Simulation summary

Q: What does r²SCAN+U give for hexagonal Ba₃Mn₂ZrO₉ [P6₃/mmc]?
A: The volume is 13 Å³/atom.

Q: What does DFT-r2SCAN give for orthorhombic Nb₁₂Rh₃Ir [Pmmm]?
A: The plasma frequency is 3.76 eV, the rms Fermi velocity is 4.16 ×10⁵ m/s, the resistivity times mean free path is 15.3 ×10⁻¹⁶ Ω m², the lowest plasma frequency is 3.72 eV, the highest plasma frequency is 3.80 eV and the resistivity times mean free path along best axis is 15.0 ×10⁻¹⁶ Ω m².

Q: What does DFT-r2SCAN give for CsK2SbF6 [R3]?
A: The formation energy is -2.8 eV/atom.

Q: What does DFT-r2SCAN give for tetragonal Ba₂CuTeO₆ [I4/mmm]?
A: The electron effective mass is 2.20 m_e.

Q: What does DFT-r2SCAN give for monoclinic Zr₃NbBi [C2/m]?
A: The absorption of a small sphere in water (400 to 700 nm) is 12 μm²/μm³ and the absorption of a small sphere in water (700 to 1350 nm) is 4.2 μm²/μm³.

Q: What does DFT-r2SCAN give for monoclinic Zn₄FeSe₅ [Cm]?
A: The volume is 23 Å³/atom.

Task: estimate the DFT-r2SCAN result for Cu8Au4Ge [Pmm2].
Answer: mean Bader basin volume (Cu) 11.7 Å³, mean Bader basin volume (Au) 18.8 Å³ and mean Bader basin volume (Ge) 18.5 Å³

Task: estimate the r²SCAN+rVV10 result for orthorhombic CaIn₅Bi₂ [Pbam].
Answer: electrons per atom (filled shells, In 5s) 1.4, band centre from the Fermi level (filled shells, In 5s) -4.69 eV, electrons per atom (filled shells, In 5p) 1.8, electrons per atom (filled shells, Bi 6s) 1.8, band centre from the Fermi level (filled shells, Bi 6s) -10.76 eV and electrons per atom (filled shells, Bi 6p) 3.3

Task: estimate the r²SCAN+U result for rhombohedral Sc₃Np(BO₃)₄ [R3].
Answer: electrons per atom (filled shells, B 2p) 1.0, band centre from the valence band top (filled shells, B 2p) -6.49 eV, electrons per atom (filled shells, O 2p) 4.9 and band centre from the valence band top (filled shells, O 2p) -4.79 eV

Q: What does DFT-r2SCAN give for tetragonal SrTiN₂ [P4/nmm]?
A: The bulk over shear modulus is 2.33, the longitudinal sound speed is 6.63 km/s, the transverse sound speed is 3.47 km/s, the mean sound speed is 3.88 km/s, the Debye temperature is 474 K and the minimum lattice thermal conductivity is 1.3 W/(m K).

Q: What does DFT-r2SCAN give for orthorhombic Na₂SbF₅ [P2₁2₁2₁]?
A: The electron effective mass is 1.80 m_e.

Q: What does DFT-r2SCAN give for Sc4SbTe2Se [P2/m]?
A: The volume is 24 Å³/atom.

Q: What does r²SCAN+U give for monoclinic Li₄AlCrO₆ [C2]?
A: The site moments (Cr) is 1.00 μB.

Q: What does DFT-r2SCAN give for Ca2MgZn9 [R-3m]?
A: The width of hyperbolic range is 0.00 eV and the mean interband ε2 from 800 to 2500 nm is 56.

Q: What does DFT-r2SCAN give for K3AsF6 [P21/c]?
A: The electron density of states mass is 3.3 m_e, the effective density of conduction states at 300 K is 1.5e+20 per cm³, the distance to the next conduction band is 0.00 eV, the hole mass is 8.6 m_e, the hole density of states mass is 12 m_e and the effective density of valence states at 300 K is 1.1e+21 per cm³.

Task: estimate the DFT-HSE06 result for monoclinic KSbSeS [C2].
Answer: calculated band gap 1.9 eV

Q: What does DFT-r2SCAN give for tetragonal HfTaMo₂ [P4/mmm]?
A: The volume is 17 Å³/atom.

Task: estimate the DFT-r2SCAN result for Mg2AgAl3 [R-3m].
Answer: states at the Fermi level 0.38 per eV per atom

Q: What does r²SCAN shifted to the HSE06 gap give for GaAsO3 [Pcca]?
A: The refractive index at 589 nm (along a) is 2.17, the refractive index at 589 nm (along b) is 2.08 and the refractive index at 589 nm (along c) is 1.96.

Task: estimate the r²SCAN shifted to the HSE06 gap with spin–orbit coupling result for NaCdAuTe2 [Pccm].
Answer: refractive index at 589 nm (along a) 2.98, refractive index at 589 nm (along b) 3.48 and refractive index at 589 nm (along c) 2.93

Q: What does DFT-r2SCAN give for hexagonal Mg₄RhPdSi₂ [P6̄m2]?
A: The mean Bader basin volume (Mg) is 6.4 Å³, the mean Bader basin volume (Rh) is 33.9 Å³, the mean Bader basin volume (Pd) is 31.4 Å³ and the mean Bader basin volume (Si) is 21.9 Å³.

Task: estimate the r²SCAN+rVV10 result for monoclinic AgCrO₄ [P2₁/c].
Answer: mean Bader charge (Ag) 1.18 e, mean Bader charge (Cr) 2.18 e and mean Bader charge (O) -0.84 e

Task: estimate the r²SCAN+U result for triclinic V₅W₃O₂₀ [P1].
Answer: effective density of valence states at 300 K 9.6e+19 per cm³, distance to the next valence band of its spin 0.01 eV and distance to the valence top of the other spin 1.20 eV

Q: What does DFT-HSE06 give for monoclinic K₅Zr₂F₁₃ [C2/m]?
A: The calculated least direct gap is 8.67 eV and the calculated band gap with spin-orbit coupling is 8.64 eV.